Formula	Symmetry	Case	Theory	Remark	In 3d core-level shift relative to the same site in the perfect crystal [eV]	In 3d core-level shift with respect to the site-averaged pristine bulk value [eV]	Initial-state contribution to the In 3d core-level shift relative to the same site in the perfect crystal [eV]	Final-state term of the In 3d CLS (referenced to the equivalent site in the defect-free bulk) [eV]
InGaZnO4	P2/m	oxygen–indium divacancy, Ga and Zn ordered in rows, charge -1, on the O site with 1 Zn at 1.98 Å and 3 In at 2.15 to 2.17 Å and the In site with 6 O at 2.15 to 2.21 Å, atom: In with 6 O at 2.06 to 2.32 Å, 3.2 Å from the defect	r²SCAN ΔSCF	such values missed their lab check, which had only other elements	-0.81	-0.84	-0.82	0.01